First-principles data

Within r²SCAN, CuScOTe (P4/nmm) is found to have a strongest infrared line of 360 cm-1, a strongest infrared line's intensity of 2124 km/mol, a total infrared intensity of 3956 km/mol and a highest polar longitudinal frequency of 566 cm-1.